First-principles data

compound & space group & case & functional & remark & net spin moment of the cell [μB] & largest spin moment on one atom [μB] \\
\hline
rhombohedral ZnGeN$_2$ & R$\bar{3}$m & neutral Ge vacancy, simulation box of 28 atoms & PBEsol+D3 & doubtful: the moment doesn't fit the electron count, so bands are partly filled on this k-mesh & 1.275 & 0.045 \\
orthorhombic Zn$_3$MgO$_4$ & Pmm2 & neutral Zn vacancy (site 2 of 2), simulation box of 32 atoms & r2SCAN & - & 2 & 0.283 \\